DFT results

gas-phase dissociative electron attachment e⁻ + nBu → CH3CH2CH2CH + H⁻, parent molecule: butyl radical / ωB97M-V//ωB97X-D3(BJ) (remark: not checked against measurements; a ground state's spin is unsure) / minimum energy thermochemically required for the reaction at 0 K: 3.83 eV
polar dissociation of an isolated IrCl4 molecule to IrCl3⁺ and Cl⁻ by electron impact / r2SCAN-D4//ωB97X-D3(BJ) (remark: not checked against measurements; a ground state's spin is unsure) / minimum energy thermochemically required for the reaction at 0 K: 8.25 eV
electron-attachment-induced fragmentation of vapor-phase BFCl into BCl⁻ and neutral F / B2GP-PLYP-D3(BJ)//ωB97X-D3(BJ) (remark: not checked against measurements) / minimum energy thermochemically required for the reaction at 0 K: 5.54 eV
the gas-phase dissociative ionization e⁻ + Zr(CF3)(OMe)3 → Zr(CF3)(OMe)2⁺ (rearranged) + OCH3 + 2 e⁻ / PBE0-D3(BJ)//ωB97X-D3(BJ) (remark: not checked against measurements) / minimum energy thermochemically required for the reaction at 0 K: 10.00 eV